First-principles data

When FeIr in No. 221 is calculated with DFT-r2SCAN, the E_form is -0.20 eV per atom.